Simulation summary

## monoclinic In4Ag6AuNi (Cm, monoclinic), (010) biaxial strain, ε = -1%
rev-vdW-DF2 results
density of states within about 0.4 eV of the Fermi level: 0.353 states/eV per atom

## orthorhombic Co2Sc3Ge3 (Cmcm, orthorhombic), (001) biaxial strain, ε = -2%
LAK results
density of states within about 0.4 eV of the Fermi level: 0.550 states/eV per atom

## tetragonal NbHf3O8 (P-4m2, tetragonal), (110) biaxial strain, ε = -0.8%
PBE results
remark: doubtful: the average over energy may be far from the value at the Fermi level itself, and can even change the other way
density of states within about 0.4 eV of the Fermi level: 0.262 states/eV per atom

## hexagonal Co3Rh (P-6m2, hexagonal), at 20 GPa
r²SCAN+rVV10 results
density of states within about 0.4 eV of the Fermi level: 0.853 states/eV per atom
largest spin moment on one atom: 1.799 μB

## orthorhombic Na5In3O4 (Pmm2, orthorhombic), +1% strain applied along the [010] axis
r²SCAN results
remark: doubtful
density of states within about 0.4 eV of the Fermi level: 0.119 states/eV per atom

## orthorhombic Sn (Imma, orthorhombic)
LAK results
density of states within about 0.4 eV of the Fermi level: 0.454 states/eV per atom

## alpha-Ta5Si3, (001) biaxial strain, ε = +2.4%
PBEsol results
density of states within about 0.4 eV of the Fermi level: 0.380 states/eV per atom
energy relative to the unstrained cell: 23.38 meV/atom
mean in-plane stress, positive in tension: 9.695 GPa

## monoclinic Ti3NbO8 (C2/m, monoclinic), (001) biaxial strain, ε = -3%
PBE results
remark: doubtful
density of states within about 0.4 eV of the Fermi level: 0.326 states/eV per atom

## tetragonal MnPt2Ni9 (P4/mmm, tetragonal)
r²SCAN results
density of states within about 0.4 eV of the Fermi level: 0.940 states/eV per atom
spin polarisation near the Fermi level: -63.38 %
largest spin moment on one atom: 3.700 μB

## orthorhombic Ge2SiC (Pmm2, orthorhombic), at 2.5 GPa
PW91 results
density of states within about 0.4 eV of the Fermi level: 0.136 states/eV per atom

## spinel In2FeS4
r²SCAN results
density of states within about 0.4 eV of the Fermi level: 0.333 states/eV per atom
spin polarisation near the Fermi level: -99.97 %
largest spin moment on one atom: 3.345 μB

## Zr2Ti2Hf3Si5 (C2), at 3 GPa
PW91 results
density of states within about 0.4 eV of the Fermi level: 0.695 states/eV per atom

## monoclinic WNbS3Se (C2/m, monoclinic), (100) biaxial strain, ε = -1.5%
PBE+D3(BJ) results
remark: doubtful
density of states within about 0.4 eV of the Fermi level: 0.471 states/eV per atom

## BaSr2Ru3O9 (P4/mmm)
SCAN results
density of states within about 0.4 eV of the Fermi level: 0.277 states/eV per atom
spin polarisation near the Fermi level: -63.43 %
largest spin moment on one atom: 1.416 μB

## tetragonal Ni9PtFe2 (P4/mmm, tetragonal)
r²SCAN results
density of states within about 0.4 eV of the Fermi level: 0.863 states/eV per atom
spin polarisation near the Fermi level: -60.33 %
largest spin moment on one atom: 3.159 μB

## BaHfNi4Al6 (P6/mmm), +2.4% biaxial strain in the (0001) plane, other dimensions held
PBE results
density of states within about 0.4 eV of the Fermi level: 0.634 states/eV per atom

## Zn6As3BrCl2 (P31m), on the lattice of Zn6P3BrCl2
rVV10 results
density of states within about 0.4 eV of the Fermi level: 0.116 states/eV per atom

## trigonal Ga2PBr (P3m1, trigonal)
rev-vdW-DF2 results
density of states within about 0.4 eV of the Fermi level: 0.144 states/eV per atom

## NbSi5C3Ge3 (P3m1), +3.6% biaxial strain in the (0001) plane, other dimensions held
PBEsol results
density of states within about 0.4 eV of the Fermi level: 0.289 states/eV per atom

## hexagonal Co6LiB4 (P-6m2, hexagonal)
rSCAN results
density of states within about 0.4 eV of the Fermi level: 0.656 states/eV per atom
spin polarisation near the Fermi level: -30.61 %
largest spin moment on one atom: 0.987 μB

## orthorhombic WTaO4 (Pmmm, orthorhombic)
r²SCAN results
remark: doubtful: the average over energy may be far from the value at the Fermi level itself, and can even change the other way
density of states within about 0.4 eV of the Fermi level: 0.366 states/eV per atom

## Zr8C3N5 (C2/m), C2/m order with 54% unlike pairs
RPBE results
density of states within about 0.4 eV of the Fermi level: 0.270 states/eV per atom

## MnFePtNi9 (P3m1)
optB88-vdW results
density of states within about 0.4 eV of the Fermi level: 1.127 states/eV per atom
spin polarisation near the Fermi level: -41.64 %
largest spin moment on one atom: 3.444 μB

## trigonal Pb6Si5C (P3m1, trigonal), at the lattice parameters of Sn6Si5C
r²SCAN results
density of states within about 0.4 eV of the Fermi level: 0.378 states/eV per atom